Calculated properties

compound & space group & case & method & remark & result \\
\hline
a-InGaZnO4 (cooling rate 3 K/ps) & - & Ga atom (bonded to 4 O; to 5 O without the defect; 2.45 Å from the defect) at an O vacancy (charge 0; the missing O was bonded to 2 Ga and 2 Zn; nearest metals Ga at 1.5 Å, Zn at 1.8 Å, Zn at 1.9 Å, Ga at 2.4 Å and Zn at 3.5 Å) & r²SCAN & such values missed their lab check; a learned potential made the glass & quadrupole interaction constant C_Q of the ⁷¹Ga nucleus -11.9 MHz; asymmetry parameter η of the electric field gradient tensor 0.76 \\
model SiOCH: methylated a-SiO2, 2.8 Si-CH3 nm⁻², 1.4 OH nm⁻² & - & SnCl4 adsorbed, A = 1.45 nm² per cell & transition-state theory on optB88-vdW//r2SCAN+rVV10 & not checked against measurements; one patch of a glass that a learned potential made; the slab may have a lower form & E_a(molecular desorption, 250 °C) in the Arrhenius rate law 0.54 eV; log10[k_des,mol (s⁻¹)] at 150 °C 10.3; log10[k_des,mol (s⁻¹)] at 250 °C 11.6; log10[k_des,mol (s⁻¹)] at 350 °C 12.4; log10[k_des,mol (s⁻¹)] at 450 °C 13.0 \\
reaction 3 Rh(C2H4)2Cp(g) + 8 SiH3Cl(g) → Rh3Si4(s) + 3 CpH(g) + 4 SiCl2(g) + 6 C2H4(g) + 21/2 H2(g) & - & - & rev-vdW-DF2 & this method missed its lab check, putting depositions too far uphill & electronic energy of reaction 0.54 eV; Gibbs free energy of reaction at 200 °C and 1 bar partial pressure of each gas -7.99 eV; Gibbs free energy of reaction at 300 °C and 1 bar partial pressure of each gas -9.62 eV; Gibbs free energy of reaction at 400 °C and 1 bar partial pressure of each gas -11.25 eV \\
a shorted capacitor of polar (Pca21) Hf0.5Zr0.5O2 (111) between Pd(111) electrodes & - & 6 cation planes thick, ordered alloy, fcc Pd strained to fit the film, abrupt single-domain model, polarization counted from cubic fluorite & PBEsol on r2SCAN+rVV10 geometries & not checked against measurements & out-of-plane electric field E_z inside the film (negative if antiparallel to P) -1.1 MV/cm \\
SiC & P63mc, No. 186 & substitutional Ti on the Si site at the (3,1) single Shockley stacking fault on the (0001) plane, 4H polytype, Zhdanov stacking sequence running towards the silicon face, in the 0 charge state & r2SCAN (VASP) & not checked against measurements & E_seg (site nearest the SF plane vs. bulk k site, negative = bound) 0.102 eV; minimum segregation energy over sites near the fault (with respect to the cubic site in the bulk, negative for attraction) -0.009 eV \\
hydroxylated monoclinic HfO2(001), with 7.6 bridging OH per nm² & - & reaction O-H* + AlMe2(OiPr) → O-AlMe(OiPr)* + CH4 (first ligand exchange), in-plane supercell area of 1.06 nm² & rev-vdW-DF2//r2SCAN+rVV10 & not checked against measurements & binding energy of the reactant to the surface (negative if bound) -2.48 eV; reaction energy with reactants and products at infinite separation -2.43 eV; ΔE_rxn (separated reactants → separated products, best site found) -4.00 eV; energy of reaction with all products still adsorbed, relative to the isolated reactants -2.60 eV; ΔE for desorption of the volatile product 0.17 eV \\
interstitial Rh in amorphous HfO2 & - & q = +1 e, averaged over the simulation cells & DD-PBE0 on r2SCAN geometries & not checked against measurements; a learned potential made the glass; an electronic state is unsure; a lower path may be missing & barrier for 10 Å migration out of its deepest site 3.35 eV \\
formation of HCl* and Zn* from ZnCl* and H* on Rh(111) & - & - & optB88-vdW//rev-vdW-DF2 & this method puts whole depositions too far uphill & ΔE_r (each adsorbed species calculated separately) 1.27 eV \\
surface-fluorinated rutile-type SnO2(110) with an areal F density of 9.3 nm⁻² & - & reaction Sn* + 4 F* + 2 Hacac(g) → Sn vacancy + SnF2(acac)2(g) + 2 HF(g) at a top Sn atom (originally bonded to 5 O and 1 F), surface area of 1.29 nm² per cell & RPBE//r2SCAN+rVV10 & r2SCAN+rVV10 missed its lab check on which materials etch; sensitive to the slab's thickness & overall ΔE per removed atom 2.42 eV \\
vacuum-separated Hf0.5Zr0.5O2 (110) slab containing 8 cation layers and constructed from the monoclinic structure (space group P21/c) & - & cations ordered in alternating Hf and Zr planes, 1 H2O per surface, in-plane cell area 38 Å² & one-shot HSE06 on r2SCAN+rVV10 orbitals and geometries & this method missed its lab check; sensitive to the arrangement of H; the k-mesh can miss a band edge & ionisation potential from the bulk valence band maximum at the higher-vacuum-level face 7.67 eV; bulk-based ionization potential (IP) of the surface with lower E_vac 7.58 eV \\
tetragonal P42/nmc ZrO2 with Sc substituting 6.25% of the cation sites and charge-compensating vacancies on 1.56% of the O sites & - & polar-phase (111) in-plane lattice, ε_∥ = -3%, this phase in its lowest-energy epitaxial orientation, single quasirandom Zr30Sc2O63 supercell & LDA & the same calculation in r2SCAN+rVV10 missed its lab check; the tetragonal cell is distorted, and is tetragonal only on average & energy referenced to the polar Pca21 film -59.0 meV per formula unit \\
dissociation of gaseous ZrO(OH) into ZrO and OH & - & - & B2GP-PLYP-D3(BJ)//ωB97X-D3(BJ) & not checked against measurements; a ground state's spin is unsure & ΔE_diss(0 K) 5.17 eV \\
WOCl4 adsorbate on the clean (0001) surface of ruthenium & - & coverage 0.99 per nm², reacted: split into WOCl3 (on Ru) and Cl (on Ru), 1 W-Cl bond opened & vdW-DF2 & - & shortest adsorbate–surface W–Ru distance 2.45 angstrom \\
Mg-Si co-doped wurtzite AlN with 16.7% Mg and 16.7% Si on the cation sites & - & film orientation (0001), -1% biaxial strain, Al32Mg8Si8N48 simulation cell, one quasi-random structure & r2SCAN+rVV10 & not checked against measurements & longitudinal wave velocity along the c axis at constant electric displacement 10.97 km/s \\
gas-phase dissociative ionization e⁻ + AlH2(NHMe) → AlH2⁺ + NHMe + 2 e⁻ & - & - & B2GP-PLYP-D3(BJ)//ωB97X-D3(BJ) & not checked against measurements & thermochemical threshold at 0 K 11.39 eV \\
(110)-oriented silicon with hydrogen surface termination outside the reaction site & - & band of the Si-H stretch of SiH bonded to two Cl and Si (one mode per cell) at the reacting site after the step SiH2Cl2(g) → SiHCl2* + H* (at two bonded surface atoms (bare Si and bare Si)), in-plane cell area of 1.3 nm² & PBEsol & not checked against measurements; the product may have lower forms & IR intensity per cell with the field normal to the surface 0.1 km/mol \\